Computed values

According to HSE06 on r2SCAN+rVV10 geometries, a 5-layer stack of BN in Ab Bc Ab Ba Cb stacking (stacking written from the bottom layer up, anion sites capitalized) (remark: not checked against measurements) has a mean electrostatic potential at layer 2's atoms minus layer 1's (from the bottom) of 129.6 mV, a mean electrostatic potential at layer 3's atoms minus layer 2's (from the bottom) of -111.4 mV, a mean electrostatic potential at layer 4's atoms minus layer 3's (from the bottom) of -4.9 mV and a mean electrostatic potential at layer 5's atoms minus layer 4's (from the bottom) of -132.0 mV.

According to DFT (LDA), a 4-layer-thick WSe$_2$ film with an AbA–CaC–AcA–CaC stacking pattern (stacking written from the bottom layer up, anion sites capitalized) (remark: not checked against measurements) has a mean electrostatic potential at layer 2's atoms minus layer 1's (from the bottom) of 76.5 mV, a mean electrostatic potential at layer 3's atoms minus layer 2's (from the bottom) of 1.1 mV and a mean electrostatic potential at layer 4's atoms minus layer 3's (from the bottom) of -13.2 mV.

According to optB86b-vdW, a 5-layer stack of WS2 in AbA CaC AcA CaC AcA stacking (stacking written from the bottom layer up, anion sites capitalized) (remark: not checked against measurements) has a mean electrostatic potential at layer 2's atoms minus layer 1's (from the bottom) of 63.6 mV, a mean electrostatic potential at layer 3's atoms minus layer 2's (from the bottom) of -0.1 mV, a mean electrostatic potential at layer 4's atoms minus layer 3's (from the bottom) of -0.1 mV and a mean electrostatic potential at layer 5's atoms minus layer 4's (from the bottom) of -7.1 mV.

According to rev-vdW-DF2 with spin-orbit coupling, 4-layer MoS$_2$ with mixed R- and H-type stacking (AbA BcB CbC BcB) (stacking written from the bottom layer up, anion sites capitalized) (remark: not checked against measurements) has a mean electrostatic potential at layer 2's atoms minus layer 1's (from the bottom) of -52.9 mV, a mean electrostatic potential at layer 3's atoms minus layer 2's (from the bottom) of -1.6 mV and a mean electrostatic potential at layer 4's atoms minus layer 3's (from the bottom) of -8.7 mV.